PdPt3Si4 in Pm by LDA (remark: doubtful: it includes the strain energy of another functional's geometry) => PtSi–PdSi mixing energy (Pnma endmembers as reference) -6.925 meV atom⁻¹